Calculated properties

[HSE06 ΔSCF on r2SCAN geometries] a-GaZnO (Ga:Zn = 1:1), Zn atom (neighbours O at 1.90, 2.03, 2.04 and 2.05 Å; nearest metal Zn at 2.79 Å; 3.89 Å from the defect) at interstitial H (charge +1; as a hydroxyl; nearest metals Ga at 2.4 Å, Zn at 2.6 Å, Ga at 3.2 Å, Zn at 3.4 Å and Zn at 3.6 Å) (remark: not checked against measurements; a learned potential made the glass; includes a lasting rearrangement of the glass; without the cell's charged background, about 0.2 eV higher per unit of positive charge): Zn 2p core-level binding energy shift relative to the Zn average in the defect-free film = 0.00 eV